Calculated properties

[DFT-r2SCAN] ScInN2 (R-3m), at 15 GPa: relative volume change = -6.335 %
[DFT-r2SCAN] Pd₃Se₂ (R32), under an applied pressure of 2.5 GPa: relative volume change = -2.358 %
[DFT-r2SCAN] HfSiC₂ (P6₃mc), under an applied pressure of 10 GPa: relative volume change = -5.028 %
[r2SCAN+D3(BJ)] 4H-tin disulfide, under an applied pressure of 1.5 GPa: relative volume change = -4.447 %
[DFT-r2SCAN] TaV2MoO6 (R3), at 7.5 GPa (remark: doubtful): relative volume change = -3.655 %
[DFT-r2SCAN] MgSc2SnO6 (R3), at 4 GPa: relative volume change = -2.216 %
[HSE06+D3] SiCl3 (R-3), at 6 GPa: relative volume change = -29.54 %
[DFT-r2SCAN] Bi₂Mg₄AsPO₁₂ (Amm2), under an applied pressure of 3 GPa: relative volume change = -3.054 %
[DFT-HSE06] zinc cyanamide (I4̄2d), under an applied pressure of 2 GPa: relative volume change = -3.271 %
[DFT-r2SCAN] Al₃AsSb₂ (P3m1), under an applied pressure of 1 GPa: relative volume change = -1.581 %
[DFT-r2SCAN] La₂Pd₂PBiO₂ (P4mm), under an applied pressure of 10 GPa: relative volume change = -9.824 %
[DFT-r2SCAN] TiAl3-type InPd₃ (I4/mmm), under an applied pressure of 2.5 GPa: relative volume change = -1.481 %
[DFT-r2SCAN] AlGaSe5 (I-4), at 1 GPa: relative volume change = -3.840 %
[DFT-r2SCAN] AuPd₃ (I4/mmm), under an applied pressure of 4 GPa: relative volume change = -2.120 %
[DFT-HSE06] RuPbTeO₆ (P312), under an applied pressure of 10 GPa: relative volume change = -8.581 %
[HSE06+D3] body-centered cubic sulfur hexafluoride, under an applied pressure of 8 GPa (remark: doubtful: two programs disagree under rVV10): relative volume change = -21.47 %
[DFT-r2SCAN] L11 CuPt, under an applied pressure of 3 GPa: relative volume change = -1.326 %
[HSE06+D3] boron trichloride (P6₃/m), under an applied pressure of 4 GPa: relative volume change = -28.23 %
[DFT-HSE06] IrLiRb₂I₆ (P3̄m1), under an applied pressure of 4 GPa: relative volume change = -21.07 %
[DFT-r2SCAN] SnGe₄C (I4̄m2), under an applied pressure of 1 GPa: relative volume change = -1.227 %
[DFT-r2SCAN] AlCuBe₂Te₄ (I4̄2m), under an applied pressure of 4.5 GPa: relative volume change = -6.508 %
[DFT-r2SCAN] δ-Pd2Al3 (P-3m1), at 1.5 GPa: relative volume change = -1.031 %
[DFT-HSE06] Zn₄CdS₃Te₂ (R3m), under an applied pressure of 2 GPa: relative volume change = -3.191 %
[DFT-r2SCAN] alpha-AgGaO2 (R-3m), at 10 GPa: relative volume change = -5.474 %
[DFT-r2SCAN] SnSi₅ (I4̄m2), under an applied pressure of 4.5 GPa: relative volume change = -4.685 %
[DFT-HSE06] ordered PbS₀.₅Se₀.₅ (I4₁/amd), under an applied pressure of 3 GPa: relative volume change = -4.884 %
[DFT-HSE06] SrZnO2 (R-3m), at 12 GPa: relative volume change = -14.29 %
[DFT-HSE06] In₂ScYN₄ (I4/mmm), under an applied pressure of 8 GPa: relative volume change = -3.846 %
[r2SCAN+rVV10] r-boron nitride, under an applied pressure of 1.5 GPa: relative volume change = -3.276 %
[DFT-r2SCAN] AgCoSc₂ (P4/mmm), under an applied pressure of 6 GPa: relative volume change = -5.666 %
[DFT-r2SCAN] ordered AlP₀.₂₅As₀.₇₅ (R3m), under an applied pressure of 4 GPa: relative volume change = -4.458 %
[DFT-r2SCAN] Tl₄CdP₄S (R3m), under an applied pressure of 1.5 GPa: relative volume change = -2.531 %